{"compound": "amorphous gallium-zinc oxide (1:5 Ga:Zn)", "system": "O atom (bonded to 4 Zn; 3.84 Å from the defect) at an O vacancy (charge +2; the missing O was bonded to 4 Zn; nearest metals Zn at 2.3 Å, Zn at 2.7 Å, Zn at 2.8 Å, Zn at 3.4 Å and Zn at 3.7 Å)", "method": "LAK on r²SCAN geometries", "remark": "such values missed their lab check; a learned potential made the glass", "quadrupole coupling C_Q of ¹⁷O [MHz]": -2.83}